Computed values

crystal, functional, remark, site-to-nucleus distance of the largest interstitial site [angstrom]
Σ75 (7-51)[11-2] symmetric tilt grain boundary in rock-salt TaC, DFT (r2SCAN), a lower structure may exist; may depend on the cell's size, 2.28